| formula | space group | case | method | remark | volume [Å³ per atom] |
|---|---|---|---|---|---|
| CrAsTe4 | P2/m, #10 | - | r²SCAN+rVV10 | - | 27 |
| Dy2S2IBr | Pmm2, #25 | - | r²SCAN+rVV10 | - | 31 |
| Bi2Nb3S6 | P6_3/mcm, #193 | - | DFT (r2SCAN) | - | 23 |
| Mg0.892Ca0.108O | Fm-3m, #225 | configurationally random alloy | DFT (r2SCAN) | - | 10 |
| Rh0.5Al3.5C3 | R-3m, #166 | configurationally random alloy | DFT (r2SCAN) | Its Rh was calculated without spin, though such an ion may have a moment. In our three tests the state with spin was the lower, so these values may be a wrong state's | 12 |
| V0.5W0.5B | Cmcm | random alloy | DFT (r2SCAN) | - | 10 |
| Pd0.746Au0.254 | Fm-3m | random alloy | DFT (r2SCAN) | - | 16 |
| Mg6RuO8 | Fm-3m, #225 | - | DFT (r2SCAN) | - | 10 |
| CsBi2CuCl8 | P-1 | - | r²SCAN+rVV10 | - | 31 |
| Co(HSeO3)2·2H2O | P2_1/c, #14 | - | r²SCAN+U+rVV10 | - | 10 |
| IrSiSe | P2_1/c, #14 | - | DFT (r2SCAN) | - | 17 |
| Sc0.5Mg0.5S | Fm-3m | random alloy | DFT (r2SCAN) | - | 18 |
| ZnSiP1.25As0.75 | I-42d, #122 | configurationally random alloy | DFT (r2SCAN) | - | 20 |
| GdLaCuO4 | I4/mmm, #139 | configurationally random alloy | DFT (r2SCAN) | - | 14 |
| Ti6C5 | C2/m, #12 | - | DFT (r2SCAN) | - | 11 |
| beryllium imide | P4/nmm, #129 | - | r²SCAN+rVV10 | - | 7 |